{"formula": "Na4Bi2HgO8", "sg": "P-1", "xc": "DFT-r2SCAN", "enthalpy of formation [eV/atom]": -1.27}
{"formula": "Ba2FeO4", "sg": "P21/c", "xc": "r2SCAN+U", "enthalpy of formation [eV/atom]": -2.41}
{"formula": "NaSnN", "sg": "P63mc", "xc": "DFT-r2SCAN", "enthalpy of formation [eV/atom]": -0.18}
{"formula": "Eu2PO3N", "sg": "Cmc21", "xc": "r2SCAN+rVV10", "enthalpy of formation [eV/atom]": -2.53}
{"formula": "Li3Ni4MnO8", "sg": "R-3m", "xc": "DFT-r2SCAN", "enthalpy of formation [eV/atom]": -1.60}
{"formula": "monoclinic gadolinium(III) oxide", "sg": "C2/m", "xc": "DFT-HSE06", "enthalpy of formation [eV/atom]": -3.52, "experiment": "formation enthalpy = -433.9 kcal/mol (B form, 298 K)"}
{"formula": "(SOCl2)2(Cl2)", "sg": "P-1", "xc": "r2SCAN+D4", "enthalpy of formation [eV/atom]": -0.57}
{"formula": "Ti5SiAs2", "sg": "Fmmm", "xc": "DFT-r2SCAN", "enthalpy of formation [eV/atom]": -0.92}
{"formula": "Gd4Si2Bi", "sg": "I-42d", "xc": "DFT-r2SCAN", "enthalpy of formation [eV/atom]": -0.81}
{"formula": "Cs2Ag2F13", "sg": "C2", "xc": "DFT-r2SCAN", "enthalpy of formation [eV/atom]": -1.40}
{"formula": "LuPt2Sb", "sg": "P63/mmc", "xc": "DFT-PBE", "enthalpy of formation [eV/atom]": -0.89}
{"formula": "Y2MnO4", "sg": "Pbam", "xc": "DFT-r2SCAN", "enthalpy of formation [eV/atom]": -3.17}